First-principles data

Tl<sub>2</sub>Ga<sub>2</sub>SbBi<sub>3</sub> (#6), at the lattice parameters of In<sub>2</sub>Ga<sub>2</sub>SbBi<sub>3</sub>
functional: DFT-PBEsol
avg. NN distance r<sub>NN</sub>: 3.046 angstrom
average of the 12 shortest interatomic distances from the Tl site: 3.409 angstrom

HfZr5N6 (P-6m2), +2% biaxial strain in the (10-10) plane, other dimensions held
functional: DFT (r2SCAN)
avg. NN distance r<sub>NN</sub>: 2.296 angstrom
shortest center-to-vertex distance in the Zr coordination polyhedron: 2.301 angstrom
longest center-to-vertex distance in the Zr coordination polyhedron: 2.346 angstrom

RuRh (#156), at the lattice parameters of RuCo
functional: DFT-PBEsol
avg. NN distance r<sub>NN</sub>: 2.507 angstrom
average of the 12 shortest interatomic distances from the Rh site: 2.571 angstrom

ordered W<sub>0.5</sub>Mo<sub>0.5</sub>N (#156), (11-20) plane strained biaxially by +1.5%, remaining dimensions unchanged
functional: DFT-PBE
avg. NN distance r<sub>NN</sub>: 2.026 angstrom
shortest center-to-vertex distance in the W coordination polyhedron: 2.012 angstrom
longest center-to-vertex distance in the W coordination polyhedron: 2.098 angstrom

MgHfTa2O8 (C2), +1% uniaxial strain along [001], other dimensions held
functional: DFT-PBE
avg. NN distance r<sub>NN</sub>: 1.955 angstrom
shortest center-to-vertex distance in the Mg coordination polyhedron: 2.107 angstrom
longest center-to-vertex distance in the Mg coordination polyhedron: 2.285 angstrom

Li<sub>2</sub>Co<sub>3</sub>NbO<sub>8</sub> (#186), +2.4% axial strain along [11-20] at fixed cross-section
functional: DFT-PBE
avg. NN distance r<sub>NN</sub>: 1.901 angstrom
shortest center-to-vertex distance in the Li coordination polyhedron: 1.784 angstrom
longest center-to-vertex distance in the Li coordination polyhedron: 2.053 angstrom

TaNbO<sub>5</sub> (#6), +2% axial strain along [100] at fixed cross-section
functional: DFT-PBEsol
avg. NN distance r<sub>NN</sub>: 1.926 angstrom
shortest center-to-vertex distance in the Ta coordination polyhedron: 1.929 angstrom
longest center-to-vertex distance in the Ta coordination polyhedron: 2.151 angstrom

ordered In<sub>0.5</sub>Ga<sub>0.25</sub>Al<sub>0.25</sub>As (#8), shear strain of +4.5% between the [100] and [010] directions
functional: DFT-PBE
avg. NN distance r<sub>NN</sub>: 2.530 angstrom
shortest center-to-vertex distance in the In coordination polyhedron: 2.643 angstrom
longest center-to-vertex distance in the In coordination polyhedron: 2.679 angstrom

ordered NiSi<sub>0.25</sub>Ge<sub>0.75</sub> (#6), (001) plane strained biaxially by +3%, remaining dimensions unchanged
functional: DFT-PBE
avg. NN distance r<sub>NN</sub>: 2.370 angstrom
shortest center-to-vertex distance in the Ge coordination polyhedron: 2.379 angstrom
longest center-to-vertex distance in the Ge coordination polyhedron: 2.953 angstrom

Pt3Bi2Se2 (I213), +2% uniaxial strain along [110], other dimensions held
functional: DFT-PBE
avg. NN distance r<sub>NN</sub>: 2.576 angstrom
shortest center-to-vertex distance in the Pt coordination polyhedron: 2.464 angstrom
longest center-to-vertex distance in the Pt coordination polyhedron: 2.471 angstrom

ordered HfSe<sub>0.75</sub>S<sub>1.25</sub>, ultrathin sheet, under an in-plane biaxial strain of +2.4%
functional: DFT-PBEsol
avg. NN distance r<sub>NN</sub>: 2.578 angstrom
thickness excluding van der Waals radii: 3.171 angstrom
shortest center-to-vertex distance in the Se coordination polyhedron: 2.669 angstrom
longest center-to-vertex distance in the Se coordination polyhedron: 2.685 angstrom

pyrochlore indium digermanate, +2.4% axial strain along [111] at fixed cross-section
functional: DFT-PBE
avg. NN distance r<sub>NN</sub>: 1.984 angstrom
shortest center-to-vertex distance in the Ge coordination polyhedron: 1.909 angstrom
longest center-to-vertex distance in the Ge coordination polyhedron: 1.957 angstrom

ZrH (zirconium monohydride) (#131), at the lattice parameters of TiH
functional: DFT-PBEsol
avg. NN distance r<sub>NN</sub>: 1.850 angstrom
average of the 4 shortest interatomic distances from the Zr site: 1.850 angstrom

YSe (yttrium monoselenide) (#225), at the lattice parameters of YS
functional: DFT-PBEsol
avg. NN distance r<sub>NN</sub>: 2.727 angstrom
average of the 6 shortest interatomic distances from the Se site: 2.727 angstrom

AgAu<sub>2</sub>Bi (#216), at the lattice parameters of AgAu<sub>2</sub>Sn
functional: DFT-PBEsol
avg. NN distance r<sub>NN</sub>: 2.893 angstrom
average of the 8 shortest interatomic distances from the Bi site: 2.893 angstrom

Mn<sub>2</sub>NiCd (#123), at the lattice parameters of Mn<sub>2</sub>NiAg
functional: DFT-PBE
avg. NN distance r<sub>NN</sub>: 2.599 angstrom
average of the 12 shortest interatomic distances from the Cd site: 2.878 angstrom

TlI (thallium monoiodide), ultrathin sheet, under an in-plane biaxial strain of +2%
functional: DFT-PBE
avg. NN distance r<sub>NN</sub>: 3.310 angstrom
thickness excluding van der Waals radii: 3.316 angstrom
shortest center-to-vertex distance in the Tl coordination polyhedron: 3.310 angstrom
longest center-to-vertex distance in the Tl coordination polyhedron: 3.612 angstrom

RhNiAl2 (P4/mmm), -3.6% biaxial strain in the (001) plane, other dimensions held
functional: DFT-PBEsol
avg. NN distance r<sub>NN</sub>: 2.450 angstrom
shortest center-to-vertex distance in the Al coordination polyhedron: 2.430 angstrom
longest center-to-vertex distance in the Al coordination polyhedron: 3.045 angstrom

ordered ZnS<sub>0.5</sub>Se<sub>0.5</sub>, ultrathin sheet
functional: DFT-PBEsol
avg. NN distance r<sub>NN</sub>: 2.454 angstrom
thickness excluding van der Waals radii: 2.978 angstrom
unit-cell edge length a: 3.530 angstrom
mean distance between the Zn site and its first-shell neighbors: 2.508 angstrom

Mg2PI (P3m1), on the lattice of Mg2PBr
functional: DFT-PBE
avg. NN distance r<sub>NN</sub>: 2.581 angstrom
average of the 4 shortest interatomic distances from the I site: 2.904 angstrom

MoSe<sub>2</sub> (molybdenum(IV) selenide), ultrathin sheet, under an in-plane biaxial strain of -1%
functional: DFT-PBEsol
avg. NN distance r<sub>NN</sub>: 2.509 angstrom
thickness excluding van der Waals radii: 3.353 angstrom
shortest center-to-vertex distance in the Se coordination polyhedron: 2.509 angstrom
longest center-to-vertex distance in the Se coordination polyhedron: 2.509 angstrom

WSeTe, ultrathin sheet, under an in-plane biaxial strain of +1.2%
functional: DFT (r2SCAN)
avg. NN distance r<sub>NN</sub>: 2.616 angstrom
thickness excluding van der Waals radii: 3.431 angstrom
shortest center-to-vertex distance in the Se coordination polyhedron: 2.564 angstrom
longest center-to-vertex distance in the Se coordination polyhedron: 2.564 angstrom

Hf2S2SeTe (Cm), +1.5% shear strain between [010] and [100]
functional: r2SCAN+D3(BJ)
remark: doubtful: the cells may differ in a second way, such as a distortion that only some of them made, so their differences needn't come from the stated change
avg. NN distance r<sub>NN</sub>: 2.603 angstrom
shortest center-to-vertex distance in the Te coordination polyhedron: 2.808 angstrom
longest center-to-vertex distance in the Te coordination polyhedron: 2.900 angstrom

Fe<sub>3</sub>Pd<sub>4</sub>Ni<sub>2</sub>Si<sub>3</sub> (#164), at the lattice parameters of Fe<sub>3</sub>Co<sub>4</sub>Ni<sub>2</sub>Si<sub>3</sub>
functional: DFT-PBE
avg. NN distance r<sub>NN</sub>: 2.330 angstrom
mean distance between the Pd site and its first-shell neighbors: 2.558 angstrom